DFT results

## Ba2LuBiO6 [C2/m]
BEEF-vdW results
remark: without LO-TO splitting
highest Γ-point phonon frequency: 633 1/cm

## Cr7Ge [Pm-3]
HSE06 results
remark: without LO-TO splitting
highest Γ-point phonon frequency: 337 1/cm

## Nb2Pt [I4/mcm]
SevenNet-l3i5 (machine-learned potential) results
remark: without LO-TO splitting
highest Γ-point phonon frequency: 233 1/cm

## SrPtBr6 [R-3m]
PET-OMat-S+D3(BJ) (machine-learned potential) results
remark: without LO-TO splitting
highest Γ-point phonon frequency: 217 1/cm

## CaAuZn2Ge [I4mm]
GGA-PBEsol results
remark: without LO-TO splitting
highest Γ-point phonon frequency: 218 1/cm

## LaCuF4 [P4/mmm]
r²SCAN results
remark: without LO-TO splitting
highest Γ-point phonon frequency: 387 1/cm

## MoCoSi [F-43m]
SevenNet-l3i5 (machine-learned potential) results
remark: without LO-TO splitting
highest Γ-point phonon frequency: 376 1/cm

## Sr5Cu [P4/mmm]
GGA-PBEsol results
remark: without LO-TO splitting
highest Γ-point phonon frequency: 123 1/cm

## KNaUCl6 [Cm]
MACE-MPA-0 (machine-learned potential) results
remark: without LO-TO splitting
highest Γ-point phonon frequency: 263 1/cm

## V3Fe4Ga [Pmmm]
GGA-PBEsol results
remark: without LO-TO splitting
highest Γ-point phonon frequency: 322 1/cm

## TaW3 [Immm]
EAM (force field) results
remark: without LO-TO splitting
highest Γ-point phonon frequency: 219 1/cm

## PbCdSeTe [P-4m2]
GGA-PBEsol results
remark: without LO-TO splitting
highest Γ-point phonon frequency: 159 1/cm

## Pt3Ni3Zn2 [Pmmm]
SevenNet-0 (machine-learned potential) results
remark: without LO-TO splitting
highest Γ-point phonon frequency: 221 1/cm

## AuGaSe2 [Ibam]
PET-OMat-S+D3(BJ) (machine-learned potential) results
remark: without LO-TO splitting
highest Γ-point phonon frequency: 264 1/cm

## Ni3AgSn2Sb [Cm]
MACE-MPA-0 (machine-learned potential) results
remark: without LO-TO splitting
highest Γ-point phonon frequency: 220 1/cm

## Pu [Fddd]
LDA+SOC results
remark: doubtful: it relaxed to a cell whose proportions differ from the given one's by over 8%; without LO-TO splitting
highest Γ-point phonon frequency: 191 1/cm

## AlBN2 [P3m1]
GGA-PBEsol results
remark: without LO-TO splitting
highest Γ-point phonon frequency: 1019 1/cm

## CuGa2Te4 [P-42m]
LDA results
remark: without LO-TO splitting
highest Γ-point phonon frequency: 235 1/cm

## K2ZrTaS6 [Fm-3m]
GGA-PBEsol results
remark: without LO-TO splitting
highest Γ-point phonon frequency: 471 1/cm

## Mn4RhPt [F-43m]
PET-OMat-S (machine-learned potential) results
remark: not the ground state; without LO-TO splitting
highest Γ-point phonon frequency: 273 1/cm

## Hg2GaBi5 [Cm]
PET-OMat-S (machine-learned potential) results
remark: without LO-TO splitting
highest Γ-point phonon frequency: 133 1/cm

## NaHSe [P4/nmm]
BEEF-vdW results
remark: doubtful: it relaxed to a cell whose proportions differ from the given one's by over 8%; without LO-TO splitting
highest Γ-point phonon frequency: 2361 1/cm

## BaPd2Ga [Pmmn]
SevenNet-l3i5 (machine-learned potential) results
remark: without LO-TO splitting
highest Γ-point phonon frequency: 218 1/cm

## Cu7Sn [Fm-3m]
GFN1-xTB (tight binding) results
remark: without LO-TO splitting
highest Γ-point phonon frequency: 215 1/cm